Compound, Space group, Method, Convex hull distance ΔE_hull [meV atom⁻¹], Crystallographic density Dx [g/cm^3]
Sr2CrBr6, "P2_1/c, monoclinic", r²SCAN+U+rVV10, 0.0, 4.45